the Br2 Cl4 K2 S1 (101) surface in #87 (17.0 Å thick layer) was studied in PBEsol, where its ionization potential (IP) equals 6.2 eV.
Within SCAN, the Ba2 H1 N1 (112̄0) surface in #164 (5.8 Å thick layer) is found to have an ionization potential (IP) of 1.9 eV.
Within PBEsol, the (110) surface of MgC2 in P42/mnm (8.3 Å film) is found to have an ionization potential (IP) of 6.3 eV.
Within r2SCAN+D3(BJ), a sheet of Cl1 H1 O1 Th1 in #166 (1-layer) is found to have an ionization potential (IP) of 8.3 eV.
Within LDA, the (010) surface of cadmium tin zinc oxide (CdSnZnO₃) in #11 (8.8 Å thick layer) is found to have an ionization potential (IP) of 5.2 eV.
Within HISS, the (112̄0) surface of lutetium telluride (Lu₂Te₃) in #148 (14.6 Å thick layer) is found to have an ionization potential (IP) of 6.4 eV.
The (11-20) surface of CsRbLa2O4 in P-6m2 (3.7 Å film) was studied in HSEsol, where its ionization potential (IP) equals 3.8 eV.
The (001) surface of barium niobium nitride (Ba₂NbN₃) in #15 (13.1 Å thick layer) was studied in HSE06, where its ionization potential (IP) equals 4.1 eV.
The (101̄0) surface of barium palladium oxide (BaPdO₃) in #186 (14.7 Å thick layer) was studied in r²SCAN, where its ionization potential (IP) equals 4.0 eV.
The neutral Ga vacancy (V(Ga)) (next to 1 In and 3 Te) in a sheet of Ga3 In3 S1 Te5 (60-atom simulation cell) was studied in LDA (remark: doubtful), where its ionization potential (IP) equals 5.2 eV.
The (100) surface of calcium nitride (Ca₃N₂) in #12 (4.9 Å thick layer) was studied in PBEsol, where its ionization potential (IP) equals 2.6 eV.
The (100) surface of lead tin oxide (PbSnO₃) in #12 (12.5 Å thick layer) was studied in MVS, where its ionization potential (IP) equals 6.8 eV.